low-density a-InGaZnO$_{4}$ (ρ = 5.53 g/cm³), O atom (bonded to 1 In and 2 Ga; 3.05 Å from the defect) at interstitial H (charge -1; as H on metal; nearest metals Ga at 1.6 Å, Zn at 1.7 Å, Ga at 3.1 Å, Ga at 3.1 Å and Ga at 3.1 Å)
functional: LAK on r2SCAN geometries
remark: such values missed their lab check; a learned potential made the glass; usually not the lowest form at this charge
¹⁷O quadrupole coupling constant (C_Q): 5.14 MHz